Calculated properties

r²SCAN with HSE06 band edges gives a Ge dopant on a Hf site (GeHf) in ordered Hf$_{0.5}$Zr$_{0.5}$O$_{2}$ (#2) (ordered phase of the alloy) (remark: such peaks were too low in GaN) a luminescence band maximum for radiative capture of a hole by the defect with charge -2 of 2.45 eV.